Compound, System, Method, Remark, Thermochemical threshold energy at 0 K [eV]
the gas-phase dissociative ionization e⁻ + Nb(O)H3 → Nb(O)H2⁺ (rearranged) + H + 2 e⁻, -, CCSD(T)//ωB97X-D3(BJ), not checked against measurements; some of this molecule's thresholds have a large triples correction; a ground state's spin is unsure, 10.85
gas-phase ion-pair formation e⁻ + InMe(SMe) → InMe⁺ + SMe⁻ + e⁻, -, r2SCAN-D4//ωB97X-D3(BJ), not checked against measurements, 7.25
gas-phase dissociative ionization e⁻ + VO(OiPr) → V(OiPr) + O⁺ + 2 e⁻, -, B2GP-PLYP-D3(BJ)//ωB97X-D3(BJ), not checked against measurements, 20.34
the gas-phase dissociative ionization e⁻ + AlH3(NCMe) → AlH3 + MeCN⁺ + 2 e⁻, NCMe: acetonitrile, r2SCAN-D4//ωB97X-D3(BJ), not checked against measurements, 12.64
gas-phase dissociative ionization e⁻ + c-C4H7F → C4H7⁺ (SMILES [CH]1CCC1) + F + 2 e⁻, parent molecule: fluorocyclobutane, B2GP-PLYP-D3(BJ)//ωB97X-D3(BJ), this method's mean absolute error is over its lab check's limit, 11.77
gas-phase dissociative electron attachment e⁻ + GaMe3(NH3) → GaMe2(NH3)⁻ (as loosely held pieces) + CH3, -, PBE0-D3(BJ)//ωB97X-D3(BJ), not checked against measurements, 2.67
dissociative ionization of gaseous RuBr2(CO)2 by electron impact to give RuBr2(CO) + CO⁺ + 2 e⁻, -, PBE0-D3(BJ)//ωB97X-D3(BJ), not checked against measurements, 15.75
ionizing collision of an electron with a free InHI2 molecule producing InI2 + H⁺ + 2e, -, PBE0-D3(BJ)//ωB97X-D3(BJ), not checked against measurements, 16.18
gas-phase ion-pair formation e⁻ + SiCl2(OtBu) → SiCl(OtBu)⁺ + Cl⁻ + e⁻, -, ωB97M-V//ωB97X-D3(BJ), not checked against measurements, 7.78
dissociative attachment process e + InFCl2 → F + InCl2⁻ in the gas phase, -, B2GP-PLYP-D3(BJ)//ωB97X-D3(BJ), not checked against measurements, 1.06
the gas-phase dissociative electron attachment e⁻ + GeF(NH2)3 → GeF(NH2)2 + NH2⁻, -, r2SCAN-D4//ωB97X-D3(BJ), not checked against measurements, 2.97
gas-phase ion-pair formation e⁻ + SnMe2 → SnMe⁺ + CH3⁻ + e⁻, -, CCSD(T)//ωB97X-D3(BJ), not checked against measurements, 9.09